Computed values

| Compound | System | Theory | Remark | Trap energy E_T − E_V for the +5/-1 transition, with respect to the a-InGaZn₄O₇ valence band [eV] |
|---|---|---|---|---|
| N_O near the a-HfO₂/a-InGaZn₄O₇ interface | interface 2, depth 1.9 Å into a-InGaZn₄O₇, CN(Ga) = 1, CN(In) = 1, CN(Zn) = 2 | TASK | one site in one model; the glass itself may hold the carrier; a nearby site is lower; a lower state of another sort isn't counted; includes a wider rearrangement of the stack; not converged with the cell's size; the same calculation in HSE06 missed its lab check | 0.76 |